First-principles data

1. rhombohedral Sc<sub>2</sub>ZrFe<sub>9</sub> (space group R-3m): r2SCAN (remark: metallic, and in good metals electrons carry most of the heat) B/G 1.75, v<sub>l</sub> 5.89 km s⁻¹, shear-wave speed c<sub>s</sub> 3.36 km s⁻¹, v<sub>m</sub> 3.73 km s⁻¹, Debye temperature 459 K, minimum phonon thermal conductivity 1.2 W/m·K
2. monoclinic Ho<sub>2</sub>O<sub>3</sub> (space group C2/m): r2SCAN m<sub>h</sub>* along b 2.3 m_e, hole mass 20° off the bc-plane normal 2.9 m_e, hole effective mass m<sub>h</sub>* at 20° from [001] 5.5 m_e
3. rhombohedral KTlCu<sub>2</sub>Cl<sub>6</sub> (space group R-3): HSE06 theoretical E<sub>g</sub>^dir 1.28 eV, theoretical SOC-corrected band gap 1.19 eV, theoretical lowest direct energy gap with spin–orbit effects 1.22 eV
4. Fe2CrSe4 (space group P-1): r2SCAN magnetic moment 0.00 μB/atom